| Compound | Symmetry | System | Theory | Electron work function [eV] |
|---|---|---|---|---|
| Ni5Pt4 | No. 139 | (100) slab, 3.9 Å thick film | r2SCAN meta-GGA | 4.6 |